DFT results

r2SCAN+rVV10 gives an Al atom (in AlCl2; bonded to 2 Cl, and to 4 W of the surface) of the adsorbed product of the step AlCl3 → AlCl2* + Cl* on pristine W(110) (surface concentration Γ = 0.88 nm⁻²) (remark: the product may have lower forms) a length of the shortest aluminum–chlorine bond of 2.10 Å, a longest Al–Cl bond length of 2.31 Å, a shortest adsorbate–surface Al–W distance of 2.66 Å, a longest Al–W(surf) bond length of 3.14 Å and a Δz above the uppermost heavy atom of the adsorbate-free surface of 2.1 Å.
r2SCAN+rVV10 gives an Al atom (in AlCl2; bonded to 2 Cl, and to 2 Pt of the surface) of the adsorbed product of the step AlCl3 → AlCl2* + Cl* on pristine Pt(111) (surface concentration Γ = 0.94 nm⁻²) (remark: the program warned about the relaxation's electronic state; the product may have lower forms) a length of the shortest aluminum–chlorine bond of 2.09 Å, a longest Al–Cl bond length of 2.21 Å, an adsorbate–substrate bond distance d(Al–Pt) of 2.42 Å and a Δz above the uppermost heavy atom of the adsorbate-free surface of 2.0 Å.